Computed values

PdHf4(110) slab (I4/mmm), film thickness 4.5 Å
functional: PBEsol+DMFT
largest long-lived d-shell local moment in the paramagnetic state: 0.000 μB
highest instantaneous on-site magnetic moment of the d electrons: 0.819 μB
quasiparticle mass renormalisation: 1.004

AlTi2(10-10) slab (P-62m), film thickness 17.3 Å
functional: HSE06
electron work function: 3.48 eV